Compound  Symmetry  System  Theory  Remark  Result
trigonal ZrLi2N2  P-3m1, trigonal  -  r²SCAN+D4  -  G 125 GPa; modulus of elasticity 291 GPa
rhombohedral Sc2BiSbO6  R3, rhombohedral  -  r²SCAN  -  G 38 GPa; modulus of elasticity 88 GPa
trigonal WTl2O4(0001) slab  P-3m1, trigonal  -  r²SCAN  may be polar  surface energy γ 0.36 J m-2
monoclinic ordered NaCuMg0.5Zn0.5Te2  P2_1/m, monoclinic  -  HSE06 with spin-orbit coupling  -  minimum direct gap minus fundamental gap from HSE06 with spin-orbit coupling 0.04 eV; HSE06 energy gap without minus with spin-orbit interaction 0.07 eV
PtGe3O8  P-421m  -  r²SCAN  -  density 7.71 g/cm3; decomposition energy ΔEd (compound minus competing phases) 4 meV per atom; cohesive energy per atom 4.85 eV atom⁻¹
Zr2S  P63/mmc  (10-13) surface  r²SCAN+rVV10  -  surface energy γ 1.93 J m-2
trigonal VIn2KN4  P3_121, trigonal  -  r²SCAN  -  G 60 GPa; modulus of elasticity 154 GPa
monoclinic Na15AgC8N16  Cm, monoclinic  -  HSE06  -  calculated band gap in the presence of spin-orbit coupling 3.88 eV